Simulation summary

Calculations on orthorhombic NaHf2N3 (Immm) with DFT-r2SCAN yield a total magnetic moment per atom of 0.00 μB/atom.
Calculations on triclinic Na2As2SeS3 (P1) with DFT-r2SCAN yield a total magnetic moment per atom of 0.00 μB/atom.
Calculations on monoclinic NaH2S(SeH) (P21) with rev-vdW-DF2 yield a total magnetic moment per atom of 0.00 μB/atom.
Calculations on triclinic Cs3LiAuI5 (P1) with r2SCAN+rVV10 yield a total magnetic moment per atom of 0.00 μB/atom.
With DFT-r2SCAN, we obtain for orthorhombic RbAlF4 (Ima2) a total magnetic moment per atom of 0.00 μB/atom.
Calculations on hexagonal SrAg5 (P6/mmm) with DFT-PBE yield a total magnetic moment per atom of 0.00 μB/atom.
With DFT-r2SCAN, we obtain for monoclinic PaPtP (Cc) a total magnetic moment per atom of 0.00 μB/atom.
Calculations on orthorhombic SmZr2F11 (Ibam) with DFT-r2SCAN (remark: 4f moments left out) yield a total magnetic moment per atom of 0.00 μB/atom.
Calculations on Os4GeSi3 (R3) with DFT-r2SCAN yield a total magnetic moment per atom of 0.00 μB/atom.
Calculations on monoclinic Tl2(OH)Br (P21/m) with r2SCAN+rVV10 yield a total magnetic moment per atom of 0.00 μB/atom.
With r2SCAN+rVV10, we obtain for Cu3Ga4Al (P4/mmm) a total magnetic moment per atom of 0.00 μB/atom.
With DFT-r2SCAN, we obtain for monoclinic LiSbSiO5 (Cc) a total magnetic moment per atom of 0.00 μB/atom.
Calculations on cubic Zr4NbZn3 (Im-3m) with DFT-r2SCAN yield a total magnetic moment per atom of 0.00 μB/atom.
Calculations on orthorhombic NaOsO2Cl2 (Amm2) with DFT-r2SCAN (remark: the magnetic order is undecided) yield a total magnetic moment per atom of 0.03 μB/atom.
With r2SCAN+rVV10, we obtain for rhombohedral Ca2AlSiI (R3m) a total magnetic moment per atom of 0.00 μB/atom.
With vdW-DF-cx, we obtain for tetragonal CaPbS2 (I41/amd) a total magnetic moment per atom of 0.00 μB/atom.
Calculations on monoclinic Sr3SnTe4 (Cm) with r2SCAN+rVV10 yield a total magnetic moment per atom of 0.00 μB/atom.
Calculations on monoclinic Ca2CdWO6 (P21/c) with DFT-r2SCAN yield a total magnetic moment per atom of 0.00 μB/atom.
With DFT-r2SCAN, we obtain for tetragonal Pb2Si5O12 (I-4) a total magnetic moment per atom of 0.00 μB/atom.
Calculations on cubic LiSr2CuH6 (Fm-3m) with r2SCAN+rVV10 yield a total magnetic moment per atom of 0.00 μB/atom.
With r2SCAN+rVV10, we obtain for tetragonal NaBa2O (I4/mcm) a total magnetic moment per atom of 0.00 μB/atom.
With DFT-r2SCAN, we obtain for orthorhombic CaPa2N4 (Cmcm) a total magnetic moment per atom of 0.00 μB/atom.
Calculations on hexagonal CaMn2Pt3 (P6/mmm) with DFT-r2SCAN yield a total magnetic moment per atom of 0.00 μB/atom.
Calculations on SrCuSi (P63/mmc) with DFT-r2SCAN yield a total magnetic moment per atom of 0.00 μB/atom.
With r2SCAN+rVV10, we obtain for monoclinic K2HfSe3 (C2/m) a total magnetic moment per atom of 0.00 μB/atom.
With r2SCAN+rVV10, we obtain for cubic BaSrPd (P213) a total magnetic moment per atom of 0.00 μB/atom.
With DFT-r2SCAN, we obtain for tetragonal Li3Pd2Bi2 (P-4m2) a total magnetic moment per atom of 0.00 μB/atom.
Calculations on hexagonal YRhGeH2 (P63/mmc) with DFT-r2SCAN yield a total magnetic moment per atom of 0.00 μB/atom.
With r2SCAN+rVV10, we obtain for rhombohedral InZrSe2 (R-3m) a total magnetic moment per atom of 0.00 μB/atom.
Calculations on monoclinic LaAgNb4O12 (Pm) with DFT-r2SCAN yield a total magnetic moment per atom of 0.00 μB/atom.
With DFT-r2SCAN, we obtain for orthorhombic Y2Cu (Pnma) a total magnetic moment per atom of 0.00 μB/atom.
Calculations on orthorhombic ZnBe4S5 (Imm2) with DFT-r2SCAN yield a total magnetic moment per atom of 0.00 μB/atom.